First-principles data

[DD-PBE0] H_i defect in amorphous In-Ga oxide, cation ratio In:Ga = 1:1, over 32 sampled electron-trap-capable sites, E_C − E_F = 0 eV (remark: a learned potential made the glass): percentage of sites with q = +1 as the lowest-energy charge state = 94 %, percentage of sites with q = -1 as the lowest-energy charge state = 6 %